{"formula": "Bi3FeO7", "sg": "P2_1", "xc": "r2SCAN+U and PBEsol+U", "largest longitudinal e [C/m²]": 1.29, "largest longitudinal d [pC/N]": 8.0, "largest shear d [pC/N]": 7.9, "size of hydrostatic d [pC/N]": 7.2, "largest longitudinal g [mV m/N]": 22.7, "largest thickness coupling k2 [%]": 2.7}
{"formula": "ErAsTe", "sg": "Pnma", "case": "at 300 K", "xc": "r2SCAN meta-GGA", "lattice thermal conductivity [W/(m K)]": 4.3, "isotopically pure lattice thermal conductivity [W/(m K)]": 4.4, "lattice thermal conductivity in 100 nm grains [W/(m K)]": 3.0, "lattice thermal diffusivity [mm²/s]": 2.6, "isochoric heat capacity [MJ/(m³ K)]": 1.63, "heat capacity weighted anharmonic linewidth percent of frequency": 0.90}
{"formula": "La3MnS6", "sg": "Cmc2_1", "case": "at 300 K", "xc": "r2SCAN+rVV10", "cubic forces at classical thermal displacements percent of harmonic": 22, "four phonon percent of heat carrying phonons scattering": 5, "tunnelling percent of conductivity": 12}
{"formula": "Li2TeO4", "sg": "P4_122", "case": "valence-band holes", "xc": "HSE06 + spin-orbit coupling", "remark": "The holes are so heavy that they may hop rather than move in bands, which the calculation assumes", "Seebeck coefficient at 900 K (doping 1e+18 per cm³) [μV/K]": 888, "Seebeck coefficient at 900 K (doping 1e+19 per cm³) [μV/K]": 690, "Seebeck coefficient at 900 K (doping 1e+20 per cm³) [μV/K]": 492, "Seebeck coefficient at 900 K (doping 1e+21 per cm³) [μV/K]": 295}